DFT results

* bare monoclinic HfO2(-111), surface Hf atom (bonded to 6 O, and to Cl of the adsorbate; 1.4 Å below the adsorbate-free surface's top heavy atom) beside intact adsorbed SiMe3Cl, coverage 0.76 per nm²: r²SCAN ΔSCF on r²SCAN+rVV10 geometries (remark: its lab check passed, but had no case like this; its calibration, in a metal, may not carry over; at best metastable, as a reacted form is lower; less sure for a transition metal in a compound) Hf 4f7/2 XPS peak position on a binding-energy scale zeroed at the adsorbate-free surface's vacuum level and calibrated with one measured line 21.74 eV